Calculated properties

Q: What does DFT-r2SCAN give for a Rh atom occupying a C lattice site (Rh_C) in CHf [Fm-3m, No. 225] (remark: not checked against measurements)?
A: The dissolution energy of Rh with bulk Rh and diamond as reference states is 4.91 eV.

Task: estimate the r²SCAN+rVV10 result for an isolated Ga adatom on clean anatase TiO2(101) (remark: this method missed its lab check on barriers).
Answer: adatom migration barrier for hopping in the most favourable direction 0.367 eV

Task: estimate the HSE06 ΔSCF on r²SCAN+rVV10 geometries result for a surface O atom (bonded to Cu, and to C and Al of the adsorbate; 1.2 Å above the adsorbate-free surface's top heavy atom) beside reacted AlEt3 (split into C4H10Al (on Cu and O) and C2H5O (with O from the slab, with no bond to the surface)) on bare Cu2O(111) (coverage 0.81 per nm²) (remark: its lab check passed, but had no case like this; another termination may be more stable; the surface is metastable, as it has a lower form; other products may be lower).
Answer: O 1s BE (vs. E_vac of the adsorbate-free surface, one-point calibration to experiment) 537.13 eV and ΔEB(O 1s) relative to the substrate line 1.45 eV

Task: estimate the optB88-vdW//rev-vdW-DF2 result for BH3 adsorbed on Rh(211) precovered with 5.6 Cl per nm² (1.07 nm² cell) (remark: the same calculation in rev-vdW-DF2 missed its lab check on clean surfaces).
Answer: E_ads (negative if bound) -1.56 eV and ΔE_ads relative to the clean surface (positive = weaker adsorption) 0.96 eV

Q: What does DFT-HSE06 give for a Mg atom occupying a Ge lattice site (Mg_Ge) in quartz-type GeO2 (charge +1, spin 3/2, about C2 symmetry, nucleus: Ge with 4 O at 1.73 to 1.75 Å, 4.03 Å from the atom with the most spin, mean of 2 alike) (remark: a lower, rearranged state exists; the ground state is unsure)?
A: The e²qQ/h of ⁷³Ge is 10.5 MHz, the asymmetry parameter η is 0.65, the Voronoi atomic spin population ρ is -0.006 electrons, the site-projected net spin of s character (PAW sphere) is -0.004 electrons, the p-projected spin magnetization within the atom's PAW sphere is -0.009 electrons and the d contribution to the site's PAW-sphere spin magnetisation is 0.004 electrons.

Task: estimate the optB86b-vdW on r²SCAN geometries result for vacancy-assisted W migration in Al3Ru2 [I4/mmm, No. 139] (substitutional on the Al site, paired with V_Al) (remark: not checked against measurements; activation energies built on it missed their lab check).
Answer: activation energy for migration within the (001) plane 1.51 eV, upper bound on the migration barrier for three-dimensional diffusion 3.71 eV and highest saddle-point energy for solute jumps, relative to the most stable solute–vacancy pair 1.51 eV

Task: estimate the r²SCAN ΔSCF result for a Ge–Ge defect pair (Ge_Si–Ge_Si) in β-N4Si3 (charge -2, atom: Ge with 4 N at 1.78 to 1.88 Å, part of the defect) (remark: such values missed their lab check).
Answer: Ge 2p XPS chemical shift vs. Ge on the Si site (q = 0) -1.19 eV, initial-state term of ΔEB(Ge 2p) (reference: Ge on the Si site, defect charge 0) -1.15 eV and final-state component of the Ge 2p CLS (vs. Ge_Si with q = 0) -0.04 eV

Task: estimate the r²SCAN+rVV10 result for initially bare Si-Co-Si-trilayer-terminated CoSi2(111) after adsorption of 0.9 I per nm² (1.10 nm² surface cell).
Answer: mean QTAIM (Bader) atomic charge in the starting surface, surface Si subsequently bonded to 1 added I 0.41 e, final-state mean Bader charge of surface silicon bonded to 1 added I 0.59 e, dbb(Si–Co), mean over intact back bonds, before modification, surface Si bonded to 1 added I 2.264 Å and avg. Si-Co back bond length, modified surface, intact bonds, surface Si with 1 added I 2.261 Å

Task: estimate the r²SCAN+rVV10 result for Hf0.5Zr0.5O2 (polar orthorhombic, No. 29) doped with Sc and W on 12.5% and 6.25% of the cation sites respectively (fully relaxed, one Hf13Zr13Sc4W2O64 SQS, uniform shift-across (SA) switching path through Pbcm, O passing through the cation planes) (remark: this method missed its lab check; real films switch at far lower fields).
Answer: homogeneous-switching coercive field from the path's steepest slope, forward 16.7 MV/cm and ideal coercive field from the steepest point of the switching energy profile, backward 16.5 MV/cm

Task: estimate the r²SCAN on r²SCAN+rVV10 geometries result for the reaction P-O + HCl → P-Cl + H-O of one molecule with one P-O bond in borophosphosilicate glass (Si28B6P4O75, B:P:Si = 3:2:14) (single site picked for low TS energy, d(P–O) = 1.56 Å, attacked P coordination 4 O, leaving O coordination 1 P + 1 Si, ∠P–O–Si = 134°) (remark: the same calculation in r2SCAN+rVV10 missed its lab check on reaction energies; the glass is a bond-switching model).
Answer: energy of reaction from the separated gas molecule and glass, negative when energetically favored 0.93 eV

Task: estimate the harmonic transition-state theory on optB88-vdW//rev-vdW-DF2 result for the reaction Al(CH3)2Cl* → Al(CH3)Cl* + CH3* on Al-terminated RuAl(100) precovered with 2.5 Me-amd per nm² (1.61 nm² cell, Me-amd: N,N'-dimethylacetamidinate) (remark: the same calculation in rev-vdW-DF2 missed its lab check on clean surfaces' barriers; the layer rearranges into a higher form than its reference, and a lower one may exist; any barrier to entering the layer is left out; may be too fast, as any rise to the separated fragments isn't counted).
Answer: log10(reaction probability per collision from the gas) at 300 °C, site blocking by the layer ignored -1.1

Task: estimate the DFT-r2SCAN result for an Al–Al defect pair (Al_Sc–Al_Sc) in cubic O3Sc2 [Ia-3, No. 206] (charge +1, C1 symmetry, atom: the defect's Al with the shorter distance to its nearest O, with 5 O as neighbours).
Answer: on-site force constant along the stiffest axis (all other atoms fixed) 18.3 eV/Å², second-largest eigenvalue of the single-atom Hessian (all other atoms frozen) 15.1 eV/Å² and on-site force constant along the softest direction (all other atoms fixed) 13.3 eV/Å²

Task: estimate the DD-r²SCAN result for a vacancy–Li defect pair (V_O–Li_Ga) in monoclinic Ga2O3 (with the Ga site 6-coordinated by O (⟨d⟩ = 2.00 Å) and the O site 3-coordinated by Ga (⟨d⟩ = 1.87 Å), net spin moment 1 μ_B at q = -1, 0 μ_B at q = -2, q = -1 metastable) (remark: one charge is never the lowest (negative U)).
Answer: generalized coordinate change ΔQ, charge states -1/-2 3.41 amu^½ Å and ΔR_max between charge states -1 and -2 0.25 Å

Q: What does r²SCAN molecular dynamics give for one impact of a neutral 50 eV Ar atom on Si0.5Ge0.5(100)-p(2×2) (clean, buckled dimers) (incident along the normal, aimed at a point 0.1 Å from the highest atom, which is Ge, on a line that passes 0.09 Å from Ge at the top and 1.84 Å from Ge 1.7 Å below the top, slab at 0 K, depths below the host's highest atom, negative above it) (remark: one trajectory, not a mean)?
A: The slab kinetic energy at 0.8 fs is 0.00 eV, the slab kinetic energy at 5 fs is 0.00 eV, the slab kinetic energy at 9.2 fs is 0.00 eV, the slab kinetic energy at 13.5 fs is 0.06 eV, the slab kinetic energy at 18.2 fs is 3.58 eV and the slab kinetic energy at 19.3 fs is 8.58 eV.

Q: What does r²SCAN+rVV10 give for an F atom (in F3S; bonded to S, and to Zr of the surface; F-S 1.81 Å, F-surface Zr 2.29 Å) of reacted SF4 (split into F3S (on O and Zr) and F (on Zr)) on bare monoclinic-phase ZrO2 (-111) substrate (adsorbate coverage of 0.75 per nm²) (remark: other products may be lower)?
A: The height h above the top non-H atom of the adsorbate-free slab is 1.3 Å.

Task: estimate the r²SCAN ΔSCF on r²SCAN+rVV10 geometries result for a C atom (bonded to 2 H, O and C; one of 3 alike) of intact adsorbed (3-aminopropyl)triethoxysilane on bare Ru(0001) (coverage 0.63 per nm²) (remark: its lab check passed, but had no case like this).
Answer: C 1s BE (vs. EF, one-point calibration to experiment) 286.65 eV

Q: What does r²SCAN+rVV10 give for trisilylamine adsorbed on bare wurtzite ZnO(10-10) (coverage 0.75 per nm², intact) (remark: at best metastable, as a reacted form is lower in r2SCAN+rVV10)?
A: The shortest bond length between an H atom of the adsorbate and an Zn atom of the surface is 1.95 Å, the largest change in Si-H bond length on adsorption is 0.033 Å and the largest change in Si-N bond length on adsorption is -0.020 Å.

Task: estimate the DD-PBE0 on HSE06 geometries result for Ti on Si's site next to interstitial O in 4H-SiC [P63mc] (4H polytype, charge +1, spin 1/2, on the quasi-cubic site of Si, about Cs symmetry, nucleus: C with 4 Si at 1.88 to 1.89 Å, 2.9 Å from the atom with the most spin, mean of 2 alike).
Answer: isotropic ¹³C hyperfine coupling constant 14.2 MHz, dipolar part of the ¹³C hyperfine interaction, (A∥ − A_iso)/2 4.86 MHz and Voronoi atomic spin population ρ 0.044 electrons

Q: What does ωB97M-V/SMD//B3LYP-D4 give for Si–N bond cleavage by HF together with H3O⁺ in the silicon nitride cluster model SiF3-NHSiF3 in aqueous solution (extra explicit H2O: 3, etchant: 1 mol/L, preassociated, mechanism: associative) (remark: this method missed its lab check)?
A: The Gibbs free energy of the reactant complex relative to the separated reactants at 25 °C is 28.8 kJ/mol, the relative free energy ΔG of the adduct IM1 at 25 °C (separated reactants taken as zero) is 6.9 kJ/mol, the G(TS2) − G(separated reactants) for H transfer at 25 °C is 23.0 kJ/mol, the second-intermediate free energy referenced to the free reactants (adduct, 25 °C) is -3.4 kJ/mol and the Gibbs free energy of TS3 (Si-N bond cleavage) relative to the separated reactants at 25 °C is 1.8 kJ/mol.

Task: estimate the DFT-HSE06 result for Re on Pb's site in PbZrO3 [Pbam] (on the 4h site with 8 O neighbours at a mean 2.73 Å, with the pure elements as reservoirs) (remark: a hybrid suits this metal reservoir poorly; not checked against measurements).
Answer: E_form at the VBM (q = -2) 9.29 eV and E_form at the VBM (q = -3) 12.38 eV

Q: What does DFT-r2SCAN give for an O atom (bonded to 4 Zn; 3.35 Å from the defect) at an O vacancy holding one H (charge +1; as H on metal; the missing O was bonded to 3 In and 1 Zn; nearest metals In at 2.0 Å, In at 2.1 Å, Zn at 2.5 Å, In at 2.6 Å and Zn at 3.2 Å) in a-InGaZnO (In:Ga:Zn = 2:1:3) (remark: not checked against measurements; a learned potential made the glass; without the cell's charged background, about 0.2 eV higher per unit of positive charge; with the core hole its sign may differ)?
A: The initial-state O 1s core-level shift (CLS) from the mean O binding energy in the defect-free film is 0.01 eV and the O 1s binding energy shift in the initial-state approximation, relative to the same atom without the defect is 0.06 eV.

Task: estimate the r²SCAN on r²SCAN+rVV10 geometries result for a surface Mo atom (bonded to 10 Mo, and to S of the adsorbate; level with the adsorbate-free surface's top heavy atom) beside reacted SF4 (split into S (on Mo) and 4 × F (on Mo)) on uncovered (110) face of molybdenum (adsorbate coverage of 0.89 per nm²) (remark: other products may be lower).
Answer: Bader charge on Mo in the ground state 0.22 e and final-state partial charge on Mo from Bader analysis, including the charge of the core hole -0.24 e

Q: What does ωB97M-V/SMD//B3LYP-D4 give for the aqueous oxidation of the Si-P bond of SiH2(OH)-PH2 (a cluster model of phosphorus-doped silicon) by H2O2 with NH3 (3 extra explicit H2O, preassociated etchant at 1 mol/L, multistep oxidation) (remark: this method missed its lab check)?
A: The Gibbs free energy of the reactant complex relative to the separated reactants at 25 °C is 19.7 kJ/mol, the relative Gibbs energy of TS1 (Si-O formation, 25 °C, separated reactants taken as zero) is 52.2 kJ/mol, the Gibbs free energy of the intermediate (adduct) relative to the separated reactants at 25 °C is 25.7 kJ/mol, the Gibbs free energy of TS2 (P–O bond formation, Si–P and O–O bond cleavage, H transfer) relative to the separated reactants at 25 °C is 55.0 kJ/mol and the relative Gibbs energy of the post-reaction complex (25 °C, separated reactants as zero) is -370.0 kJ/mol.

Task: estimate the DFT-r2SCAN result for an O atom (bonded to 4 In; 3.53 Å from the defect) at interstitial H (charge +1; as a hydroxyl; nearest metals Zn at 2.4 Å, In at 2.7 Å, In at 2.8 Å, In at 3.0 Å and In at 3.5 Å) in amorphous In-Zn oxide (In:Zn = 5:1) (remark: not checked against measurements; a learned potential made the glass; without the cell's charged background, about 0.2 eV higher per unit of positive charge; with the core hole its sign may differ).
Answer: initial-state O 1s core-level shift (CLS) from the mean O binding energy in the defect-free film -0.16 eV and O 1s binding energy shift in the initial-state approximation, relative to the same atom without the defect -0.01 eV

Task: estimate the DFT-HSE06 result for regular As-As bond + S, near the Al2O3/In0.5Ga0.5As(001) interface, As-terminated (depth 1.2 Å in the In0.5Ga0.5As, upper As-terminated (001) face against Al2O3, interface 1) (remark: one site in one model; the passivant doesn't stay bonded at the defect; includes a wider rearrangement of the stack; this method missed its lab check).
Answer: E(+1/0) − EV, with EV of In0.5Ga0.5As 0.17 eV

Q: What does r²SCAN+rVV10//rev-vdW-DF2 give for OH* on Al/Cu-terminated θ-CuAl2(101) (surface cell area 1.41 nm²) (remark: not checked against measurements; the surface itself rearranges)?
A: The adlayer formation energy per adsorbate at 8.5/nm², with gaseous H2O and H2 as reference states is -1.43 eV.

Q: What does DFT-r2SCAN give for interstitial F in zinc-blende ZnS [F-43m]?
A: The fluorine Bader net charge at a total defect charge of +1 is -0.65 e and the fluorine Bader net charge at a total defect charge of -1 is -0.82 e.

Q: What does DFT-PBEsol give for the band of the Al-O stretch of OH bonded to Al (mixed with the bend of OH bonded to Al; motion of the slab's own bonds; 4 modes per cell) at the reacting site before the step O-H* + HfCl4 → O-HfCl3* + HCl on AlN(10-10) surface with each top-layer Al capped by one OH and each top-layer N by one H (cell area 0.9 nm²)?
A: The intensity-weighted mean harmonic frequency is 765 cm^-1.

Q: What does r²SCAN ΔSCF on r²SCAN+rVV10 geometries give for a surface Ti atom (bonded to 8 Si, and to S of the adsorbate; 0.1 Å below the adsorbate-free surface's top heavy atom) beside reacted SOCl2 (split into S (on Si and Ti), O (on Si and Ti) and 2 × Cl (on Ti)) on clean C54 TiSi2(001) surface (adsorbate coverage of 0.64 per nm²) (remark: its lab check passed, but had no case like this; the thin slab distorts; the surface is metastable, as it has a lower form; other products may be lower)?
A: The ΔEB(Ti 2p3/2) relative to the substrate line is 0.46 eV, the Ti 2p3/2 core-level shift excluding final-state screening, relative to the same line of the substrate is 0.76 eV and the final-state component of the Ti 2p3/2 CLS (referenced to the substrate line) is -0.30 eV.

Task: estimate the PBEsol on rescaled r²SCAN geometries result for an isolated 3.09 nm thick (101) slab of Al3Os2 [I4/mmm, No. 139] (51 atomic planes thick, aluminum outermost on each side, initially 0.59 Å from the aluminum plane beneath) (remark: not checked against measurements).
Answer: E − E_bulk per atom (0 K, μ of excess atoms set to that of metallic Al) 0.104 eV per atom and E_excess/A_nominal at 0 K (surplus atoms vs. metallic Al) 1.89 J/m2

Q: What does r²SCAN-D4/SMD//B3LYP-D4 with no outer waters give for the aqueous conversion of [Ga(C5H10NO2S)(H2O)4]²⁺ (octahedral, singlet, ligand bound by 1 amine N and 1 carboxyl O) to [Ga(C5H11NO2S)(OH)(H2O)4]²⁺ (octahedral, singlet, ligand bound by 1 carboxyl O, protonated at amine N) (balanced by liquid water; ligand, in any protonation state: L-methioninate) (remark: not checked against measurements)?
A: The ΔG°(25 °C) is 6.3 kJ/mol.

Task: estimate the DFT-r2SCAN result for S substituting for Al at the Σ3 (112)[1-10] symmetric tilt grain boundary in CsCl-type IrAl (substituting on the most compressed Al site, one solute atom per 0.88 nm²) (remark: not checked against measurements).
Answer: solute segregation energy, referenced to a substitutional site in bulk IrAl (negative values favour segregation) -0.66 eV